{"compound": "MoNbTa2W6", "space_group": "Amm2, no. 38", "method": "hybrid DFT (HSE06)", "calculated band gap [eV]": 0.00}